Computed values

* A-Nd$_{2}$O$_{3}$: G0W0@r2SCAN (remark: 4f levels left out) calculated minimum direct G0W0 band gap without excitonic effects 6.20 eV
* ZnAl$_{2}$Se$_{4}$ [I-4], gap: G0W0: G0W0@r2SCAN calculated minimum direct G0W0 band gap without excitonic effects 3.98 eV
* Ca$_{3}$Ga$_{2}$O$_{6}$ [R-3m], gap: G0W0: G0W0@r2SCAN calculated minimum direct G0W0 band gap without excitonic effects 5.05 eV
* Ba$_{3}$Ga$_{4}$O$_{9}$ [P-1]: G0W0@r2SCAN calculated minimum direct G0W0 band gap without excitonic effects 5.53 eV
* ferroelectric LiTaO$_{3}$ [R3c]: G0W0@r2SCAN calculated minimum direct G0W0 band gap without excitonic effects 5.96 eV
* GeTe$_{2}$ [I-42d]: G0W0@r2SCAN calculated minimum direct G0W0 band gap without excitonic effects 1.72 eV
* PtGeS [Pca2$_{1}$]: G0W0@r2SCAN calculated minimum direct G0W0 band gap without excitonic effects 2.04 eV
* K$_{2}$TiSi$_{3}$O$_{9}$ [R3]: G0W0@r2SCAN calculated minimum direct G0W0 band gap without excitonic effects 6.65 eV
* alpha-Si$_{3}$N$_{4}$ [P31c]: G0W0@r2SCAN calculated minimum direct G0W0 band gap without excitonic effects 7.09 eV
* ZnScGaO$_{4}$ [P4$_{1}$22], gap: G0W0: G0W0@r2SCAN calculated minimum direct G0W0 band gap without excitonic effects 5.66 eV
* NaNdBr4 [P2/c]: G0W0@r2SCAN (remark: 4f levels left out) calculated minimum direct G0W0 band gap without excitonic effects 6.72 eV
* ilmenite-type ZnTiO3 [R-3]: G0W0@r2SCAN calculated minimum direct G0W0 band gap without excitonic effects 5.18 eV
* cubic spinel ZnIn$_{2}$O$_{4}$: G0W0@r2SCAN calculated minimum direct G0W0 band gap without excitonic effects 3.36 eV
* Ba$_{3}$GeO$_{4}$ [Pmn2$_{1}$]: G0W0@r2SCAN calculated minimum direct G0W0 band gap without excitonic effects 4.21 eV
* HgAsO3 [P-31m]: G0W0@r2SCAN calculated minimum direct G0W0 band gap without excitonic effects 3.61 eV
* Sr$_{3}$Sc$_{4}$O$_{9}$ [R3]: G0W0@r2SCAN calculated minimum direct G0W0 band gap without excitonic effects 5.61 eV
* NdTa$_{3}$O$_{9}$ [P2$_{1}$/m], gap: G0W0: G0W0@r2SCAN (remark: 4f levels left out) calculated minimum direct G0W0 band gap without excitonic effects 4.54 eV
* MgZnSnO$_{4}$ [P4$_{1}$22], gap: G0W0: G0W0@r2SCAN calculated minimum direct G0W0 band gap without excitonic effects 4.95 eV
* CaGa$_{2}$O$_{4}$ [P2$_{1}$], gap: G0W0: G0W0@r2SCAN calculated minimum direct G0W0 band gap without excitonic effects 5.71 eV
* TeO$_{3}$ [R-3c]: G0W0@r2SCAN calculated minimum direct G0W0 band gap without excitonic effects 3.57 eV
* (C6H16O2N4)F2 [P21/c], gap: G0W0: G0W0@r2SCAN calculated minimum direct G0W0 band gap without excitonic effects 7.08 eV
* KNO$_{3}$-IV: G0W0@r2SCAN calculated minimum direct G0W0 band gap without excitonic effects 7.62 eV
* cubic SrTiO$_{3}$ [Pm-3m]: G0W0@r2SCAN calculated minimum direct G0W0 band gap without excitonic effects 4.02 eV
* SrSnGeO$_{5}$ [P-1], gap: G0W0: G0W0@r2SCAN calculated minimum direct G0W0 band gap without excitonic effects 5.30 eV
* ilmenite MgTiO$_{3}$: G0W0@r2SCAN calculated minimum direct G0W0 band gap without excitonic effects 6.01 eV